Simulation summary

Q: What does r²SCAN+rVV10 give for a full inhibitor layer of (3-aminopropyl)triethoxysilane (bound by APTES → SiC9H22NO3* + ½ H2) on clean ruthenium (0001) surface (1.57 nm² supercell, coverage of 1.3 molecules/nm²)?
A: The average nitrogen–ruthenium distance for the bonds that attach the adsorbate to the surface is 2.19 angstrom, the average carbon–ruthenium distance for the bonds that attach the adsorbate to the surface is 2.17 angstrom, the average oxygen–ruthenium distance for the bonds that attach the adsorbate to the surface is 2.31 angstrom, the mean Bader charge summed over the atoms of a molecule's largest adsorbed fragment is -0.39 e and the change in the cell's dipole moment from the uninhibited surface (positive if its positive end points outward) is 2.18 e Å.